Calculated properties

At the r2SCAN level, ScIn(BO3)2 [R-3] shows an effective longitudinal optical phonon frequency of 74 meV.
At the r²SCAN+rVV10 and r²SCAN level, AgCuAl2Te4 [I-42m] shows an effective longitudinal optical phonon frequency of 34 meV.
According to r²SCAN+rVV10 and r²SCAN, MgSc2Te4 [Fd-3m] has an effective longitudinal optical phonon frequency of 30 meV.
At the r2SCAN level, Li2PtH6 (lithium hexahydridoplatinate(IV)) [Fm-3m] shows an effective longitudinal optical phonon frequency of 45 meV.
According to r²SCAN+rVV10 and r²SCAN, Bi2GeSe4 [R3m] has an effective longitudinal optical phonon frequency of 17 meV.
At the r2SCAN level, Ti3W2O12 [Pbcn] shows an effective longitudinal optical phonon frequency of 89 meV.
At the r2SCAN level, La5InS8 [I-4] shows an effective longitudinal optical phonon frequency of 31 meV.
At the r²SCAN+rVV10 and r²SCAN level, SrSn2Te3 [P-3m1] shows an effective longitudinal optical phonon frequency of 15 meV.
At the r²SCAN+rVV10 and r²SCAN level, WMo3Te4Se4 [P3m1] shows an effective longitudinal optical phonon frequency of 31 meV.
At the r2SCAN level, chalcopyrite magnesium silicon nitride shows an effective longitudinal optical phonon frequency of 103 meV.
At the r2SCAN level, Ca3GeN3 [R-3] shows an effective longitudinal optical phonon frequency of 63 meV.
According to r²SCAN+rVV10 and r²SCAN, spinel Tm2MgSe4 has an effective longitudinal optical phonon frequency of 28 meV.
According to r2SCAN, ZnTa2O6 [P321] has an effective longitudinal optical phonon frequency of 81 meV.
At the r2SCAN level, Sm2ThS5 [Pnma] shows an effective longitudinal optical phonon frequency of 34 meV.
According to r2SCAN, Ba3WO6 [C2/m] has an effective longitudinal optical phonon frequency of 57 meV.
According to r2SCAN, Ti2NiRuSb2 [I-42d] has an effective longitudinal optical phonon frequency of 36 meV.
At the r²SCAN+rVV10 and r²SCAN level, AgAlP2Se6 [C2] shows an effective longitudinal optical phonon frequency of 24 meV.
At the r²SCAN+rVV10 and r²SCAN level, Ag2WS4 [P-42m] shows an effective longitudinal optical phonon frequency of 40 meV.
At the r²SCAN+rVV10 and r²SCAN level, BaMg2Sb2 [P-3m1] shows an effective longitudinal optical phonon frequency of 22 meV.
At the r²SCAN+rVV10 and r²SCAN level, Ba3SnP3 [P21/c] shows an effective longitudinal optical phonon frequency of 23 meV.
According to r2SCAN, wurtzite beryllium telluride [P63mc] has an effective longitudinal optical phonon frequency of 61 meV.
At the r²SCAN+rVV10 and r²SCAN level, Ba3As4 [Fdd2] shows an effective longitudinal optical phonon frequency of 17 meV.
At the r2SCAN level, BaSrZn2O2Se2 [P3m1] shows an effective longitudinal optical phonon frequency of 36 meV.
According to r2SCAN, MgGe(BO3)2 [R-3] has an effective longitudinal optical phonon frequency of 88 meV.
According to r2SCAN, Sc3AlO6 [R-3] has an effective longitudinal optical phonon frequency of 90 meV.
At the r2SCAN level, SrMg2Al2N4 [Cm] shows an effective longitudinal optical phonon frequency of 61 meV.
According to r2SCAN, CuP2 (copper diphosphide) [P21/c] has an effective longitudinal optical phonon frequency of 25 meV.
At the r2SCAN level, Nb2Pt3S8 [Pbam] shows an effective longitudinal optical phonon frequency of 19 meV.
At the r2SCAN level, BeSiAsP [Cc] shows an effective longitudinal optical phonon frequency of 60 meV.
At the r2SCAN level, alpha-bismuth tantalate shows an effective longitudinal optical phonon frequency of 64 meV.
According to r2SCAN, Cu2InAlS4 [I-42m] has an effective longitudinal optical phonon frequency of 36 meV.
According to r2SCAN, LaCuO3 [Ama2] has an effective longitudinal optical phonon frequency of 46 meV.